r2SCAN run on tetragonal Zr₃TiTa₄Si₄ (#107) finished: density of states within about 0.4 eV of the Fermi level = 0.418 states/eV per atom, highest zone-centre vibration of the computed cell = 369.8 cm⁻¹, energy of mixing from ZrTaSi and TiTaSi in the P4/nmm structure = 12.79 meV/atom
r2SCAN+SOC run on tetragonal TiPd₃ (#139) finished: density of states within about 0.2 eV of the Fermi level = 0.469 states/eV per atom, mean Fermi velocity = 3.796 10⁵ m/s
PBEsol run on L10 VPt finished: resistivity times mean free path, ρλ (in the basal plane) = 7.761 10⁻¹⁶ Ω m², resistivity times mean free path, ρλ (along c) = 9.945 10⁻¹⁶ Ω m²
PET-OMat-S (machine-learned potential) run on Mg3Y3AgSi2 (P-62m) finished: bulk modulus = 69 GPa
ωB97X run on hexagonal Kr (krypton) (#194), under 1 GPa pressure finished: theoretical band gap = 13.04 eV; vs expt.: Kr (solid, Fm-3m) at ambient pressure: band gap 11.7 eV (from Wannier series limit, n=2 and 3 lines, optical exciton series)
N12 run on tetragonal BeOsPb (#107) finished: volume = 15.6 Å³ per atom
AM05 run on In5Ga2As3Sb4 (R3m) finished: volume = 30.9 Å³ per atom
r2SCAN run on Mg2NaAlTe4 (I-42m) finished: hole mass (harmonic mean over directions) = 0.516 m_e
HSE06 run on Y3GaSe2 (Immm) finished: formation energy = -1.63 eV per atom
r2SCAN run on monoclinic LaSeO₃Cl (#11) finished: mean electronic relative permittivity = 2.873, long-wavelength refractive index (mean over directions) = 1.695
r2SCAN run on orthorhombic Al₆PAs₅ (#21) finished: formation energy = -0.65 eV per atom
r2SCAN run on trigonal ZrPd₂O₆ (#162), uniaxial strain ∥ [11̄00]: -0.5% finished: lowest optical phonon at the zone centre (negative if imaginary) = 196.9 cm⁻¹, mean electronic relative permittivity = 8.704, long-wavelength refractive index (mean over directions) = 2.950
LDA (VWN) run on tetragonal Mo₂PtRh (#139) finished: density of states within about 0.2 eV of the Fermi level = 0.746 states/eV per atom, mean Fermi velocity = 4.921 10⁵ m/s
r2SCAN run on rhombohedral KSnP (#160) finished: lattice constant a = 3.994 Å, lattice constant c = 19.32 Å, density = 3.524 g/cm³, mean distance to the nearest neighbour = 2.830 Å
HSE06 run on Mo2Nb2CN3 (Pmm2), on the lattice of Ta2Nb2CN3 finished: density of states within about 0.2 eV of the Fermi level = 0.234 states/eV per atom
HSE06 run on BaSrCuAg (F-43m) finished: volume = 31.6 Å³ per atom
rev-vdW-DF2 run on COSe (R3m), on the lattice of COS (remark: without LO-TO splitting) finished: highest zone-center phonon = 1950 cm⁻¹
SevenNet-0 (machine-learned potential) run on tetragonal TiPdNi₂Ge₂ (#99) finished: lowest optical phonon at the zone centre (negative if imaginary) = 59.00 cm⁻¹
vdW-DF2 run on monoclinic Rb₂YScSe₂S₂ (#10) finished: electron effective mass = 0.77 electron masses
r2SCAN run on tetragonal Rh₅Ir (#123) finished: formation energy = -0.01 eV per atom
r2SCAN run on InGa3NSb3 (P3m1) finished: volume = 25.9 Å³ per atom
r2SCAN-L run on ZrNi4Au (F-43m) finished: theoretical band gap = 0.00 eV
HSE06 run on ScPd5As (P4/mmm) finished: formation energy = -0.92 eV per atom
vdW-DF2 run on monoclinic TlNbO₄ (#13) finished: bulk modulus = 115 GPa